First-principles data

crystal & case & method & remark & result \\
\hline
PtSe2-supported ZrSSe layer (S-Zr-Se upward) in AbC AcB registry & stacking written from the bottom layer up, anion sites capitalized, lattice mismatch fully accommodated by strain & rev-vdW-DF2 with spin-orbit coupling & not checked against measurements & valence band maximum relative to the vacuum above (at Γ) -5.598 eV; share of the valence band maximum on layer 1 from the bottom 98 %; share of the valence band maximum on layer 2 from the bottom 2 %; conduction band minimum relative to the vacuum above (at M) -5.399 eV; share of the conduction band minimum on layer 1 from the bottom 2 %; share of the conduction band minimum on layer 2 from the bottom 98 % \\
PtSSe (Se-Pt-S from the top) on PtS2 in the AbC BcA stacking & stacking written from the bottom layer up, anion sites capitalized, lattice mismatch fully accommodated by strain & rev-vdW-DF2 with spin-orbit coupling & not checked against measurements & valence band maximum relative to the vacuum above (at 0.27 of the way from Γ to K) -5.313 eV; share of the valence band maximum on layer 1 from the bottom 35 %; share of the valence band maximum on layer 2 from the bottom 65 %; conduction band minimum relative to the vacuum above (at 0.73 of the way from Γ to K) -4.427 eV; share of the conduction band minimum on layer 1 from the bottom 21 %; share of the conduction band minimum on layer 2 from the bottom 79 % \\
2D SiGeTe2 (SnS prototype), top Si+Te, bottom Ge+Te & geometry optimization started from a polar phase & r2SCAN+rVV10 & not checked against measurements; another form is lower than the polar one & valence band maximum relative to the vacuum above (at 0.72 of the way from Γ to X) -4.096 eV; conduction band minimum relative to the vacuum above (at 0.85 of the way from Γ to Y) -3.438 eV \\
Janus monolayer Sn2SeTe of SnS type with Sn–Se in the top sublayer and Sn–Te in the bottom sublayer & geometry optimization started from a polar phase & PBEsol & not checked against measurements & valence band maximum relative to the vacuum above -4.047 eV; conduction band minimum relative to the vacuum above -3.518 eV \\